Computed values

olivine LiFePO4 (201) by r2SCAN (remark: may be polar) => surface energy σ 0.85 J/m2
Lu2OsAl3 [P63/mmc], (0001) surface by r2SCAN => surface energy σ 1.59 J/m2
Mo2C (100) [Pnnm] by r2SCAN => surface energy σ 3.10 J/m2
NaLi3Rh2O6 [C2/m], (001) surface by r2SCAN => surface energy σ 0.92 J/m2
BaCaSn2 [P21/m], (001) surface by r2SCAN => surface energy σ 0.35 J/m2
AcGe3 (10-10) [P63/mmc] by r2SCAN => surface energy σ 0.73 J/m2
Ca2Zr3O8 (02-1) [P-1] by r2SCAN => surface energy σ 0.90 J/m2
Ba2SrIn2O6 [C2/m], (010) surface by r2SCAN => surface energy σ 0.77 J/m2